First-principles data

We ran r2SCAN meta-GGA on Mg$_2$Co$_2$P in P4/mbm, tetragonal and found that its mean Bader charge on magnesium atoms is 1.56 e, its mean Bader charge on cobalt atoms is -0.98 e and its mean Bader charge on phosphorus atoms is -1.17 e.